Computed values

Task: estimate the PBEsol+D3 result for RbMgCl3 (space group Pm-3m) (+1% biaxial strain in the (110) plane, other dimensions held).
Answer: softest optical mode frequency at q = 0 (negative if unstable) 78.64 1/cm

Task: estimate the hybrid DFT (HSE06) result for Sr2NbO4 (space group I4/mmm, no. 139) (-1% uniaxial strain along [110]).
Answer: softest optical mode frequency at q = 0 (negative if unstable) 86.31 1/cm

Q: What does DFT-PBEsol give for D022-Mn3Ga (space group I4/mmm) (-1% uniaxial strain along [001])?
A: The softest optical mode frequency at q = 0 (negative if unstable) is 165.4 1/cm.

Q: What does PET-OMat-S (machine-learned potential) give for IrCu (space group I41/amd)?
A: The softest optical mode frequency at q = 0 (negative if unstable) is 120.3 1/cm.

Q: What does DFT (r2SCAN) give for BaAgGa3 (space group I4mm) (+1.6% biaxial strain in the (001) plane)?
A: The softest optical mode frequency at q = 0 (negative if unstable) is 62.02 1/cm.

Q: What does DFT-PBEsol give for aluminum monoselenide (space group Pnnm, no. 58)?
A: The softest optical mode frequency at q = 0 (negative if unstable) is 51.87 1/cm, the average κL at 300 K is 7.512 W/mK and the orientation-averaged phonon thermal conductivity at 300 K for isotopically pure material is 7.783 W/mK.

Task: estimate the hybrid DFT (HSE06) result for Ca2Co2BSi (space group Immm) (-1% biaxial strain in the (100) plane).
Answer: softest optical mode frequency at q = 0 (negative if unstable) 99.72 1/cm

Task: estimate the DFT (r2SCAN) result for Li2InAlSe4 (space group I-4).
Answer: softest optical mode frequency at q = 0 (negative if unstable) 72.14 1/cm

Q: What does DFT-PBEsol give for PdNi2InSb (space group P3m1, no. 156) (at 2.5 GPa)?
A: The softest optical mode frequency at q = 0 (negative if unstable) is 91.27 1/cm.

Q: What does PET-MAD-S 1.6 (machine-learned potential) give for Cd4ZnSTe4 (space group R3m) (-0.5% biaxial strain in the (11-20) plane)?
A: The softest optical mode frequency at q = 0 (negative if unstable) is 19.04 1/cm.

Task: estimate the DFT (r2SCAN) result for HfTeH2 (space group Pmn21, no. 31).
Answer: softest optical mode frequency at q = 0 (negative if unstable) 46.85 1/cm

Task: estimate the DFT-PBEsol result for CuInBr4 (space group I-4, no. 82).
Answer: softest optical mode frequency at q = 0 (negative if unstable) 37.06 1/cm

Task: estimate the rVV10 result for molybdenum triselenide (space group Pnma, no. 62).
Answer: softest optical mode frequency at q = 0 (negative if unstable) 29.52 1/cm

Task: estimate the MACE-MPA-0 (machine-learned potential) result for ZrRhNiGa (space group F-43m, no. 216).
Answer: softest optical mode frequency at q = 0 (negative if unstable) 106.9 1/cm

Q: What does hybrid DFT (HSE06) give for VRuRhZn (space group F-43m)?
A: The softest optical mode frequency at q = 0 (negative if unstable) is 199.4 1/cm.

Task: estimate the DFT-PBEsol result for Ga3B4P7 (space group I-4m2) (-3% biaxial strain in the (100) plane, other dimensions held).
Answer: softest optical mode frequency at q = 0 (negative if unstable) 78.34 1/cm